Calculated properties

sX-LDA predicts that tetragonal BaCu$_{2}$O$_{2}$ (I4$_{1}$/amd) (applied [100]–[001] shear of +3%) has a theoretical E$_{g}$ of 2.98 eV.
TPSSh predicts that CsAgHfF6 (P312) has a theoretical E$_{g}$ of 4.75 eV.
HISS gives monoclinic BaSrCaB$_{2}$O$_{6}$ (Cm) a theoretical E$_{g}$ of 6.56 eV.
hybrid DFT (HSE06) predicts that TiIr2Cu (I4/mmm) has a theoretical E$_{g}$ of 0.00 eV.
r2SCAN+rVV10 gives tetragonal thallium fluoride (P4/nmm) (under an applied pressure of 2 GPa) a theoretical E$_{g}$ of 2.91 eV.
hybrid DFT (HSE06) gives orthorhombic Mg$_{2}$OS (Pmmn) (under an applied pressure of 2 GPa) a theoretical E$_{g}$ of 4.35 eV.
hybrid DFT (HSE06) gives triclinic Y$_{4}$Sc$_{2}$WO$_{12}$ (P1) a theoretical E$_{g}$ of 4.87 eV.
evGW0@PBEsol gives orthorhombic Ba$_{2}$SrO$_{3}$ (Cmcm) a theoretical E$_{g}$ of 4.08 eV.